Calculated properties

InAlN2 (indium aluminum nitride) [Cm, No. 8], C_N (site 4 of 6), 1/18 substitution
functional: PBE0
computed occupied-unoccupied gap: 1.601 eV
net spin magnetic moment per cell: 1 μ_B
maximum local spin moment: 0.375 μ_B

hexagonal delafossite copper scandium oxide(11-20), thickness t = 6.5 Å
functional: PBE
computed energy band gap: 2.27 eV
measured: bulk CuScO2 (phase not stated): band gap 3.5 eV

α-quartz germania [P3121, No. 152], Ga_Ge, with 16.7% gallium
functional: r2SCAN
cell length a: 5.014 Å
c lattice constant: 5.590 Å
avg. dopant–NN distance (4 neighbors): 1.837 Å
relative change in volume per atom: -0.088 %

intermetallic MgLi [R-3m, No. 166]
functional: WC
D(E) averaged from about 0.4 eV below to about 0.4 eV above E_F: 0.415 states/eV per atom

SnSi4Ge5 [Imm2, No. 44]
functional: PBE
formation energy from the elements: 0.05 eV/atom

hafnon (hafnium silicate), (110) surface, thickness t = 9.2 Å
functional: LDA
ionization potential (IP): 8.18 eV

intermetallic Au2Ni3Sn2(001) [C2/m, No. 12], thickness t = 15.1 Å
functional: AM05
remark: doubtful: it includes the strain energy of another functional's geometry
surface energy σ: 1.33 J/m2

ZnSnSeTe [R3m, No. 160], Ga_Sn, 1/7 substitution
functional: PBEsol
D(E) averaged from about 0.4 eV below to about 0.4 eV above E_F: 0.256 states/eV per atom

CdI2-type magnesium bromide [P-3m1, No. 164], Se_Br, biaxial ε_∥ = -0.5% on (0001), doping level 1/18
functional: PBE+D3(BJ)
net spin magnetic moment per cell: 1 μ_B
maximum local spin moment: 0.322 μ_B

Ga4TeSe2S [P3m1, No. 156], neutral Ga_Te, 32-atom supercell, elemental reference states
functional: RPBE
remark: doubtful: it includes the strain energy of another functional's geometry
formation energy E_f: 1.78 eV

W2MoS6 (tungsten molybdenum sulfide) [Cm, No. 8]
functional: PBE+D3(BJ)
computed smallest direct gap: 1.504 eV

Nb2Se3S, sheet
functional: PBEsol
avg. NN distance r_NN: 2.511 Å
thickness between the outermost atoms: 3.477 Å
cell length a: 6.765 Å
b-axis lattice constant: 11.77 Å
average distance from S to its 3 nearest neighbors: 2.441 Å
average distance from Se to its 3 nearest neighbors: 2.592 Å

Ge5HfN8 [I-4], Al substituting for Ge (site 2 of 2), 1 in 10
functional: PBEsol
remark: doubtful
computed largest energy gap near the Fermi level: 1.835 eV

FeCl3 (ferric chloride) [P312, No. 149]
functional: MACE-MPA-0 (machine-learned potential)
remark: doubtful: it includes the strain energy of another functional's geometry
formation energy from the elements: -0.80 eV/atom
measured: FeCl3 (molysite, R-3): formation enthalpy -399.5 kJ/mol (298.15 K)

intermetallic TiMoRe2(110) [Fm-3m, No. 225], thickness t = 8.8 Å
functional: r2SCAN+SOC
remark: doubtful: it includes the strain energy of another functional's geometry
surface energy σ: 3.25 J/m2

RbLaO2 (rubidium lanthanum oxide) [R-3m, No. 166]
functional: PBE
computed energy band gap: 3.53 eV

intermetallic TaFeBi [F-43m, No. 216]
functional: MACE-MPA-0 (machine-learned potential)
average volume per atom: 17.9 Å³/atom

MgTa2O6 [Pmn21], neutral Ta vacancy, 36-atom cell, from the pure elements
functional: r2SCAN
remark: doubtful: it includes the strain energy of another functional's geometry
formation energy E_f: 18.38 eV

hexagonal-diamond Ge [P63/mmc], (11-20) surface, 8.0 Å film, hydrogen-capped
functional: PBE
remark: doubtful: it includes the strain energy of another functional's geometry
surface formation energy with respect to the bulk and H2 molecules: 0.235 J/m2

InGaO3 [R-3]
functional: HSE06@PBE
computed smallest direct gap: 3.536 eV
measured: InGaO3 (β-Ga2O3 type, C2/m): band gap 3.3 eV (approximate)

AlB2P3(11-20) [P3m1, No. 156], thickness t = 6.8 Å
functional: PBE+D3
ionization potential (IP): 5.39 eV

FeB-type lanthanum monosilicide(001) [Pnma, No. 62], thickness t = 11.9 Å
functional: PBE+D3(BJ)
remark: doubtful: it includes the strain energy of another functional's geometry
surface energy σ: 1.43 J/m2

KCu4Se3 (potassium copper selenide) [P4/mmm, No. 123], neutral Va_Cu, 32-atom host supercell
functional: r2SCAN
mean outward relaxation of the nearest neighbours around the defect: -0.066 Å
maximum change in position of a host atom: 0.179 Å

InGaSe3 [R3c], (11-20) surface, 6.8 Å film
functional: PBE
avg. NN distance r_NN: 2.477 Å
film thickness (nucleus to nucleus): 6.088 Å
shortest interatomic contact: 2.370 Å